AuCoSi4 (space group R-3m), ε_biax = +0.8% in the (10-10) plane
functional: DFT (PBE)
cell parameter a: 3.896 Å
length of lattice vector c: 21.02 Å
crystal density: 6.586 g/cm³
average distance from each atom to its closest neighbor: 2.360 Å
shortest Co nearest-neighbour distance: 2.290 Å
distance from cobalt to the furthest atom in its first coordination sphere: 2.379 Å

HgCd3S3Se (space group P3m1)
functional: PET-OMat-S (machine-learned potential)
atomic volume: 27 Å^3/atom

BaFe2S4 (space group I4/m), -1% uniaxial strain along [001]
functional: LAK
remark: doubtful: the average over energy may be far from the value at the Fermi level itself, and can even change the other way
DOS near EF (about ±0.2 eV): 0.693 states/eV per atom

Mg2Cd (space group Cmcm)
functional: DFT (PBE)
distance from magnesium to the furthest atom in its first coordination sphere: 3.256 Å

Si2GeN4 (space group P21/m), +2.4% shear strain between [100] and [010]
functional: WC
hole effective mass (harmonic mean over directions): 1.071 mₑ

Pt4GeSi (space group P-6m2)
functional: r2SCAN+rVV10
DOS near EF (about ±0.2 eV): 0.424 states/eV per atom

MoHfN2 (space group P-3m1)
functional: DFT (PBEsol)
DOS near EF (about ±0.2 eV): 0.266 states/eV per atom
Fermi velocity averaged over the Fermi surface: 3.884 10⁵ m/s

Sn4GeSi3 (space group Pmm2)
functional: DFT (PBE)
ΔHf: 0.1 eV per atom

La3V3Tl2C2 (space group P-4m2)
functional: DFT (PBE)
ΔHf: 0.1 eV per atom

Hg5Se2Te3 (space group C2)
functional: Stillinger-Weber (force field)
atomic volume: 31 Å^3/atom

Al5Cu3Ag2 (space group C2/m)
functional: DFT (PBEsol)
calculated VBM–CBM gap: 0.0 eV

ReMoW2S8 (space group P-6m2)
functional: PBE+D3(BJ)
magnetization M: 0.0 μB per atom

AlGaN2 (space group Pmc21)
functional: DFT (PBE)
cell parameter a: 3.173 Å
unit cell dimension b: 5.487 Å
length of lattice vector c: 5.142 Å
crystal density: 4.626 g/cm³
average distance from each atom to its closest neighbor: 1.918 Å
d_min(Ga–any atom): 1.964 Å

Pt3Ti3Ge2Si (space group P3m1)
functional: HSE06 hybrid DFT
calculated Eg^dir: 2.192 eV

NiCo2Fe3 (space group P4/mmm)
functional: EAM (force field)
stiffness matrix element C44: 120.2 GPa
polycrystalline Poisson's ratio ν (Hill average): 0.341

cadmium stannate (Cd2SnO4) (space group Pbam)
functional: DFT (PBE)
lowest Γ-point phonon frequency excluding acoustic modes (imaginary reported as negative): 70.91 cm^-1